Simulation summary

Calculations on 1,3-dimethylimidazol-2-ylidene adsorbed on α-cristobalite SiO2(101) with 4.9 single silanols per nm² (coverage 0.61 per nm², reacted: C5H9N2 (with H from the surface, unbound)) with r2SCAN+rVV10 yield a net Bader charge on the adsorbate's original atoms of 0.67 e and a vacuum level shift on adsorption of -0.98 eV. With r2SCAN+rVV10, we obtain for O₃ on the clean TiN(111) surface, Ti-terminated (coverage 1.08 per nm², reacted: split into 3 × O (on Ti), 2 O-O bonds opened) (remark: may include a change of the slab's magnetic state; the slab's magnetism is unchecked; the slab's magnetism is probably much exaggerated) a net Bader charge on the adsorbate's original atoms of -3.76 e, a work function change on adsorption of 0.10 eV and a magnitude of the adsorbate's Hirshfeld spin moment of 0.03 μB. Calculations on SiH4 adsorbed on bare Pd(111) (coverage 0.95 per nm², reacted: split into SiH (on Pd) and 3 × H (on Pd), 3 Si-H bonds opened) with r2SCAN+rVV10 yield a net Bader charge on the adsorbate's original atoms of 0.98 e and a work function change on adsorption of -0.25 eV. With r2SCAN+rVV10, we obtain for InCl3 adsorbed on bare Mo(110) (coverage 0.89 per nm², reacted: split into In (on Mo) and 3 × Cl (on Mo), 3 In-Cl bonds opened) a net Bader charge on the adsorbate's original atoms of -1.86 e and a work function change on adsorption of -0.28 eV. With r2SCAN+rVV10, we obtain for atomic F adsorbed on diamond(100)-(2×1), with one H on each dimer atom (coverage 0.99 per nm², reacted: HF (with H from the surface, unbound)) a net Bader charge on the adsorbate's original atoms of -0.74 e, a vacuum level shift on adsorption of 0.79 eV and a magnitude of the adsorbate's Hirshfeld spin moment of 0.08 μB. Calculations on B2H6 adsorbed on bare Rh(111) (coverage 1.01 per nm², reacted: split into B2H5 (on Rh) and H (on Rh), 2 B-H bonds opened) with r2SCAN+rVV10 yield a net Bader charge on the adsorbate's original atoms of -0.20 e and a work function change on adsorption of -0.22 eV. Calculations on adsorption of O₂ on Ta-terminated θ-TaN(0001) (bare) (coverage 1.12 per nm², reacted: split into 2 × O (on Ta), 1 O-O bond opened) with r2SCAN+rVV10 (remark: the surface is metastable, as it has a lower form) yield a net Bader charge on the adsorbate's original atoms of -2.46 e, a work function change on adsorption of -0.05 eV and a magnitude of the adsorbate's Hirshfeld spin moment of 0.00 μB. With r2SCAN+rVV10, we obtain for HF adsorbed on bare rutile TiO2(110) (coverage 0.87 per nm², reacted: split into F (on Ti) and H (on O), 1 F-H bond opened) a net Bader charge on the adsorbate's original atoms of -0.01 e and a vacuum level shift on adsorption of -0.02 eV. With r2SCAN+rVV10, we obtain for F2 adsorbed on hydroxylated hexagonal La2O3(0001), with 10.0 OH per nm² (coverage 0.83 per nm², reacted: split into 2 × F (on La), 1 F-F bond opened) (remark: one of several forms of this termination; the surface is metastable, as it has a lower form) a net Bader charge on the adsorbate's original atoms of -1.63 e and a vacuum level shift on adsorption of 0.96 eV. Calculations on trisilylamine adsorbed on bare Pt(111) (coverage 0.94 per nm², reacted: split into Si3NH3 (on Pt) and 6 × H (on Pt), 6 Si-H bonds opened) with r2SCAN+rVV10 yield a net Bader charge on the adsorbate's original atoms of 3.46 e and a work function change on adsorption of -0.99 eV. With r2SCAN+rVV10, we obtain for adsorbed SiH₄ on bare Ru(101̄0) (coverage 1.09 per nm², reacted: split into SiH (on Ru) and 3 × H (on Ru), 3 Si-H bonds opened) a net Bader charge on the adsorbate's original atoms of -0.41 e and a work function change on adsorption of 0.04 eV. Calculations on F₂ precursor or reactant on an unpassivated monoclinic HfO₂(1̄11) surface (coverage 0.76 per nm², reacted: split into 2 × F (on Hf), 1 F-F bond opened) with r2SCAN+rVV10 yield a net Bader charge on the adsorbate's original atoms of -1.54 e and a vacuum level shift on adsorption of 0.27 eV.